Compound & Symmetry & Theory & Calculated least direct gap [eV] & Calculated band gap with spin-orbit coupling [eV] & Density [g/cm³] \\
\hline
tetragonal GaCu$_2$BO$_4$ & I$\bar{4}$, no. 82 & HSEsol & 1.79 & 1.58 & 5.92 \\